α-aluminum oxide, Ni in an interstitial position (Niᵢ), charge +1, spin 1/2, about Ci symmetry, nucleus: Al with 6 O at 1.84 to 1.99 Å, 3.68 Å from the atom with the most spin, mean of 2 alike by HSE06 (remark: the isotropic part lacks core polarization) → ²⁷Al isotropic hyperfine coupling constant 3.54 MHz, axial part b of the aluminum-27 hyperfine interaction (A∥ = A_iso + 2b) 0.62 MHz
wurtzite aluminum nitride (P6₃mc), interstitial N adjacent to Ga substituting for Al (Nᵢ–Ga_Al), charge +1, spin 1, about Cs symmetry, nucleus: Al with 4 N at 1.86 to 1.90 Å, 5.28 Å from the atom with the most spin, mean of 2 alike by DD-PBE0 on HSE06 geometries (remark: the isotropic part lacks core polarization) → ²⁷Al isotropic hyperfine coupling constant 4.71 MHz, axial part b of the aluminum-27 hyperfine interaction (A∥ = A_iso + 2b) 0.48 MHz